RhSr₂(111) surface (No. 225), 8.3 Å thin film by hybrid DFT (HSE06) (remark: doubtful: it includes the strain energy of another functional's geometry) → surface energy 0.4 J/m²
AlNb₃Ru₄(110) surface (No. 123), 10.8 Å thin film by DFT (r2SCAN) → surface energy 2.2 J/m²
Cu₂MgS₂Se₂Si(110) surface (No. 42), 5.5 Å thin film by BEEF-vdW (remark: doubtful: it includes the strain energy of another functional's geometry) → surface energy 0.5 J/m²
Au₂Nb(001) surface (No. 63), 12.0 Å thin film by rev-vdW-DF2 (remark: doubtful: it includes the strain energy of another functional's geometry) → surface energy 1.3 J/m²
NaGeP (P63mc), (11-20) surface, 5.4 Å film by r2SCAN+rVV10 → surface energy 0.6 J/m²
CuPd₃(0001) surface (No. 194), 8.9 Å thin film by hybrid DFT (HSE06) (remark: doubtful: it includes the strain energy of another functional's geometry) → surface energy 1.2 J/m²
AgCuF₃(001) surface (No. 62), 8.3 Å thin film by DFT (r2SCAN) (remark: doubtful) → surface energy 0.4 J/m²
scheelite-type O₄ScV(001) surface (No. 88), 10.5 Å thin film by DFT (r2SCAN) → surface energy 0.7 J/m²
AgCu₂Ni(112̄0) surface (No. 160), 6.6 Å thin film by EAM (force field) → surface energy 1.4 J/m²
CdO(0001) surface (No. 194), 9.5 Å thin film by OFR2 (remark: doubtful: it includes the strain energy of another functional's geometry) → surface energy 0.6 J/m²; vs expt.: CdO (Fm-3m): mean surface energy 0.5 J/m² (rough surface enthalpy from heat of dissolution of powder, heat of solution calorimetry)
AuBaMg₂Zn(100) surface (No. 107), 4.5 Å thin film by DFT (r2SCAN) → surface energy 0.7 J/m²
Nb2V3Mo2 (R-3m), (0001) surface, 6.2 Å film by SOGGA (remark: doubtful: it includes the strain energy of another functional's geometry) → surface energy 3.4 J/m²
ordered Hg₀.₂Zn₀.₈S₀.₆Se₀.₄(100) surface (No. 44), 7.9 Å thin film by r2SCAN+SOC (remark: doubtful: it includes the strain energy of another functional's geometry) → surface energy 0.4 J/m²
KO₂Pr(112̄0) surface (No. 166), 3.6 Å thin film by hybrid DFT (HSE06) (remark: doubtful: it includes the strain energy of another functional's geometry) → surface energy 0.3 J/m²
AgAuGaSc(110) surface (No. 216), 9.2 Å thin film by hybrid DFT (HSE06) (remark: doubtful: it includes the strain energy of another functional's geometry) → surface energy 1.0 J/m²
CdSnO2 (P21/m), (110) surface, 8.3 Å film by DFT-PBEsol → surface energy 0.4 J/m²
PdSn(101̄0) surface (No. 194), 7.1 Å thin film by DFT-PBEsol → surface energy 1.0 J/m²
Co₂NiRh(110) surface (No. 99), 5.4 Å thin film by SevenNet-l3i5 (machine-learned potential) → surface energy 2.2 J/m²
RhV(100) surface (No. 65), 17.3 Å thin film by r2SCAN+SOC → surface energy 3.1 J/m²
YZrN2 (P4/mmm), (110) surface, 7.0 Å film by WC (remark: doubtful: it includes the strain energy of another functional's geometry) → surface energy 1.4 J/m²
NiAs-type NbS(112̄0) surface, 8.1 Å thin film by DFT (r2SCAN) → surface energy 1.2 J/m²
SbSc₂(101) surface (No. 129), 3.7 Å thin film by HISS+SOC (remark: doubtful: it includes the strain energy of another functional's geometry) → surface energy 1.5 J/m²
Ag₂GeS₃(010) surface (No. 9), 12.1 Å thin film by HSEsol (remark: doubtful: it includes the strain energy of another functional's geometry) → surface energy 0.4 J/m²
GaAlN2 (Pna21), (010) surface, 15.7 Å film by CHGNet 0.3.0 (machine-learned potential) → surface energy 1.4 J/m²